| Crystal | Case | Theory | Quadrupole coupling eQVzz/h of ⁶⁹Ga [MHz] | Net spin on the atom (in its Voronoi cell) [electrons] |
|---|---|---|---|---|
| GaN | manganese atom occupying a gallium lattice site next to an aluminum atom occupying a gallium lattice site, charge 0, spin 2, about Cs symmetry, nucleus: Ga with 4 N at 1.92 to 1.95 Å, 3.22 Å from the atom with the most spin, mean of 2 alike | r2SCAN on HSE06 geometries | 3.00 | 0.013 |
| β-Ga₂O₃ | oxygen vacancy next to a calcium atom occupying a gallium lattice site, charge +2, spin 1/2, on the Ga site with 4 O at a mean 1.84 Å and the O site with 3 Ga at a mean 1.91 Å, about C1 symmetry, nucleus: Ga with 4 O at 1.83 to 1.86 Å, 3.36 Å from the atom with the most spin | DD-PBE0 on HSE06 geometries | 16.0 | -0.002 |